(11-20) AgCrSeTe surface in R3m, rhombohedral, d_slab = 7.5 Å
functional: PBEsol
work function: 4.65 eV

CuSnO2 in P4mm, tetragonal, 2D sheet, number of layers: 2
functional: LDA
remark: doubtful: the k-mesh, or the interpolation on it, may be too coarse
work function: 5.33 eV

(11-20) TiNbAlC surface in P-3m1, trigonal, d_slab = 6.1 Å
functional: PBE
work function: 3.32 eV

(11-20) PdNi surface in R-3m, rhombohedral, d_slab = 9.4 Å
functional: PBE
work function: 4.61 eV

TaWSi4 in Cmmm, (010) surface, 15.9 Å film
functional: PBEsol
work function: 4.28 eV

TiBr3, 2D sheet
functional: PBE
work function: 4.97 eV

(1 0 0) Zr2Ti2NbN5 surface in C2/m, monoclinic, d_slab = 4.5 Å
functional: r²SCAN
work function: 3.61 eV

(11-20) TiTaC surface in R3m, rhombohedral, d_slab = 7.7 Å
functional: PBEsol
work function: 3.41 eV

HfTiGe2Si2 in F222, (110) surface, 6.6 Å film
functional: AM05
work function: 4.48 eV

(0 0 1) RuRh surface in C2/m, monoclinic, d_slab = 16.5 Å
functional: r²SCAN+rVV10
work function: 5.09 eV

Au2Cu in P-3m1, (0001) surface, 13.2 Å film
functional: LDA
work function: 5.24 eV

(0 1 0) PtPdSi2 surface in Pmc21, orthorhombic, d_slab = 18.2 Å
functional: PBE
work function: 4.78 eV

(1 1 0) Li4CaN2 surface in I41/amd, tetragonal, d_slab = 4.0 Å
functional: PBEsol
work function: 2.13 eV

(0001) hcp Fe surface, d_slab = 7.7 Å
functional: PBEsol
remark: doubtful
work function: 5.32 eV
experiment: Fe (β, Im-3m): work function 4.62 eV (relatively uncertain, photoemission)

(0 0 1) pyrite-type CuSe2 surface, d_slab = 6.0 Å
functional: PBEsol
work function: 5.23 eV

(11-20) ordered Hf0.5Zr0.5N surface in P-6m2, hexagonal, d_slab = 6.3 Å
functional: WC
work function: 3.19 eV

Nb, (111)-oriented film, roughly 8 Å in thickness, outermost Nb sites occupied by Mo
functional: r²SCAN
work function: 4.18 eV

(0 1 0) Ru2Pt surface in Immm, orthorhombic, d_slab = 3.8 Å
functional: PBE
work function: 5.17 eV

(10-10) Hf2CN surface in R-3m, rhombohedral, d_slab = 4.6 Å
functional: PBEsol
work function: 4.55 eV

(11-20) Si2CGe surface in P3m1, trigonal, d_slab = 8.5 Å
functional: r²SCAN
work function: 4.47 eV

(1 1 0) Nb2Cr2CN surface in P4mm, tetragonal, d_slab = 6.4 Å
functional: PBE
remark: doubtful
work function: 4.00 eV

(1 1 1) L12 ScPt3 surface in Pm-3m, cubic, d_slab = 4.6 Å
functional: AM05
work function: 4.61 eV

MnPTe3, Si(P) center in a sheet, 1-in-6 replacement
functional: PBE
work function: 4.53 eV

CaPd2As2, (100)-oriented film, thickness ≈ 9 Å, indices referred to the ordered cell
functional: PBEsol
work function: 4.17 eV